{"compound": "sublimation 1/2 Ti2(OiPr)6Cl2(s) → TiC9ClH21O3(g)", "system": "molecular crystal, P43212, Z = 4 (primitive cell)", "method": "r2SCAN-D4//rev-vdW-DF2", "remark": "the same calculation in rev-vdW-DF2 missed its lab check on differences between like compounds", "magnitude of the static lattice energy (vibrations neglected) [kJ mol⁻¹]": 107.8, "enthalpy change on sublimation at 298 K [kJ mol⁻¹]": 103.3}
{"compound": "solid C3H9B (SMILES CB(C)C)", "system": "molecular solid, C2/c, 4 f.u. per primitive cell", "method": "PBE0-D4//rev-vdW-DF2", "remark": "the same calculation in rev-vdW-DF2 missed its lab check on differences between like compounds; the volume may be wrong, to judge by measurements", "magnitude of the static lattice energy (vibrations neglected) [kJ mol⁻¹]": 31.2, "enthalpy change on sublimation at 298 K [kJ mol⁻¹]": 25.9, "ΔE_disp (D4 part of the static sublimation energy) [kJ mol⁻¹]": 35.6}